cubic boron nitride (BN) [F-43m, cubic] (stretched along [110], otherwise unconstrained) was studied in r²SCAN, where its length of the most stretched B–N bond at 12.5% tensile strain equals 1.694 Å.
Within r²SCAN, an ordered alloy with B on 1 of 6 Al sites in aluminum nitride (AlN) [P63mc, hexagonal] (wurtzite phase, neutral Al5BN6 cell with P31m symmetry, sheared on the (10-10) plane in the [-12-10] direction, all other stresses relaxed to zero) is found to have a separation of the boron–nitrogen neighbours most extended by the load when sheared to 17.5% strain of 1.791 Å, a separation of the boron–nitrogen neighbours most extended by the load when sheared to 19.2% strain of 1.852 Å and a separation of the boron–nitrogen neighbours most extended by the load when sheared to 20.1% strain of 1.897 Å.